DFT results

lithium rhenium chloride Li2ReCl6 (Pnnm) by r2SCAN meta-GGA => magnetic moment 0.00 μB per atom
AgPO2F2 (C2/c) by r2SCAN meta-GGA => distance to the next valence band 0.09 eV
calcium erbium sulfide (Pnma) by r2SCAN meta-GGA => mean Bader charge (Ca) 1.55 e, mean Bader charge (Er) 1.98 e, mean Bader charge (S) -1.38 e
P2Se2O9 (Cc) by HSE06 hybrid DFT => calculated least direct gap 4.43 eV, calculated band gap with spin-orbit coupling 4.38 eV
rubidium lead tin sulfide Rb2PbSn2S4 (C2/m) by r2SCAN+rVV10 => field gradient Vzz (Sn) -13.5 ×10²¹ V/m², field gradient's asymmetry (Sn) 0.02
La3Mg (I4/mmm) by r2SCAN meta-GGA => volume 33.5 Å³ per atom
La2Cu4Ge3As (P4mm) by r2SCAN meta-GGA => colour CIELAB (L*) 76, colour CIELAB (a*) -2, colour CIELAB (b*) -2, colour CIELAB (C*) 2
intermetallic Mg5RhIn2 (I4/mmm) by r2SCAN meta-GGA => states at the Fermi level 0.32 per eV per atom